Q: What does rev-vdW-DF2 give for AlH(CH₃)₂F/RhAl(110) with mixed Al/Rh termination (remark: a pose with a barely broken bond is lower; some starts fell apart, so it may be short-lived)?
A: The Al-H bond length within the adsorbate is 1.98 Å.